Calculated properties

With GGA-PBE, we obtain for monoclinic PbZrSeS2 (space group Pm) (remark: doubtful: the average over energy may be far from the value at the Fermi level itself, and can even change the other way) a density of electronic states g(E) within roughly 0.4 eV on either side of the Fermi level of 0.243 states/eV per atom.

Calculations on P on the Si site (site 3 of 5) in trigonal SnSi5 (space group P-3m1) (10% P doping) with WC+SOC yield a density of electronic states g(E) within roughly 0.4 eV on either side of the Fermi level of 0.157 states/eV per atom.

Calculations on hexagonal TaW2Mo2N5 (space group P-6m2) with GGA-PBEsol yield a density of electronic states g(E) within roughly 0.4 eV on either side of the Fermi level of 0.493 states/eV per atom.

Calculations on a neutral Te monovacancy in trigonal platinum ditelluride (space group P-3m1) (cell size N_atoms = 27) with GGA-PBEsol (remark: doubtful) yield a density of electronic states g(E) within roughly 0.4 eV on either side of the Fermi level of 0.420 states/eV per atom.

With LAK, we obtain for a neutral Hf monovacancy in AlB2-type hafnium diboride (space group P6/mmm) (biaxial ε∥ = +1.6% on (0001), 24 atoms/cell) a density of electronic states g(E) within roughly 0.4 eV on either side of the Fermi level of 0.144 states/eV per atom.

Calculations on Co2MnWP2 (space group Pmn21) with WC yield a density of electronic states g(E) within roughly 0.4 eV on either side of the Fermi level of 0.737 states/eV per atom, a spin polarization P close to the Fermi level of 2.42 % and a highest spin magnetic moment among all atomic sites of 2.852 μ_B.

Calculations on CuSe2 (space group Pa-3) with GGA-PBE yield a density of electronic states g(E) within roughly 0.4 eV on either side of the Fermi level of 0.572 states/eV per atom.

Calculations on triclinic Ir7Pt (space group P-1) with GGA-PBE yield a density of electronic states g(E) within roughly 0.4 eV on either side of the Fermi level of 1.078 states/eV per atom.